Simulation summary

We ran SevenNet-l3i5 (machine-learned potential) on CsInTi$_2$O$_6$ (P4/mmm) and found that its volume is 12.5 A^3/atom.